Calculated properties

Crystal	Space group	Functional	Volume [A^3/atom]
Ta2SC	P63/mmc, hexagonal	PET-MAD-S 1.6 (machine-learned potential)	13.7